- gallium(II) sulfide, free-standing 2D crystal: LDA CBM depth below vacuum 4.22 eV
- CuPt-ordered InGaAs2 [R3m], neutral As-on-Ga antisite, 28-atom cell, from the pure elements: PET-OMat-S (machine-learned potential) defect formation energy 1.51 eV
- Zr₂CSn MAX phase, silicon-on-carbon substitution (Si_C), 1 of 8 replaced: r2SCAN+rVV10 DOS within ~0.4 eV of EF 0.380 states/eV per atom
- In₃GaTeSe₃ [P3m1]: r2SCAN+D3(BJ) a-axis length 4.031 Å, c 16.96 Å
- ReRu [R-3m]: PBEsol ΔHf 0.05 eV per atom
- carbon(10-11) surface [R-3], 4.0-Å-thick slab passivated with hydrogen: r2SCAN+D3(BJ)-ATM CBM depth below vacuum 0.76 eV
- PtNiGe(100) surface [I-4m2], t_film = 3.9 Å: MACE-MPA-0 (machine-learned potential) (remark: doubtful) surface energy per unit area 1.20 J/m²
- ferroelectric orthorhombic zirconium oxide(100) surface, t_film = 10.5 Å: PBE (remark: doubtful: it includes the strain energy of another functional's geometry) surface energy per unit area 1.12 J/m²; vs lab value: ZrO2 (monoclinic, P21/c): mean surface energy = 2.9 J/m² (surface enthalpy, hydrated surface, averaged over facets, calorimetry on nanoparticles)
- BaSr [Pm-3m]: PBE V/N 58.9 Å³ per atom
- Ru₂Pt(010) surface [Immm], t_film = 5.7 Å: BLYP work function 4.43 eV
- FeB-type hafnium monosilicide(100) surface, t_film = 13.7 Å: PBEsol mean nearest-neighbour distance 2.545 Å, slab thickness d between the centres of the outermost atoms 12.03 Å, min. internuclear distance 2.417 Å
- hafnium dioxide [P4₂/nmc], neutral hafnium interstitial (Hfᵢ), calculated in a cell of 24 atoms: HSE06@PBE calculated maximum gap around the Fermi energy 3.513 eV, calculated gap between the highest occupied and lowest unoccupied levels 1.330 eV; vs lab value: HfO2 (phase not stated): band gap = 6.0 eV (gate oxide)